| compound | system | method | remark | result |
|---|---|---|---|---|
| initially bare Ir(111), after adsorbing 23.6 H per nm² | 0.76 nm² cell | rev-vdW-DF2//r²SCAN+rVV10 | r2SCAN+rVV10 missed its lab check on level shifts | vacuum level relative to the Fermi level 4.82 eV; modification-induced work function change, ΔΦ -0.95 eV |
| pristine C54-TiSi₂(001) | inhibitor layer of butanal (bound by butanal → C4H7O* + H*), 1.57 nm² cell, 0.6 molecules per nm² | r²SCAN+rVV10 | the slab has a lower form | electronic work function (eWF) 3.63 eV |